Formula  Space group  Case  Functional  Remark  Result
Sc2HgN  Cmcm  -  Ziman's formula (on r2SCAN's electron-phonon coupling, with PBEsol's spin-orbit correction)  -  temperature coefficient of the phonon-limited resistivity at 300 K (r2SCAN, with any spin-orbit correction) 0.425 % per K
Si2BP  I-42d  (211) surface  r2SCAN  may be polar  specific surface energy 1.80 J m-2
monoclinic ordered HfSe1.5S1.5  Pm, no. 6  -  r2SCAN+rVV10  -  incompressibility 39 GPa
Hf4CO  R-3m  -  r2SCAN+rVV10  -  magnetic moment 0.00 Bohr magnetons per atom
W3Sn  Pm-3n  -  r2SCAN  -  magnetic moment 0.00 Bohr magnetons per atom
beta-BeO  -  -  r2SCAN  -  r2SCAN Boltzmann-transport lattice thermal conductivity κl along the best-conducting direction at 300 K 296.65 W m-1 K-1
orthorhombic ordered Sn0.5Ge0.5Se  Pmc21, no. 26  -  HSE06  -  computed minimum direct energy gap 1.48 eV
tetragonal NNbZr (2 1 0)  P4/nmm, no. 129  -  PBEsol  -  E_vac − EF 3.39 eV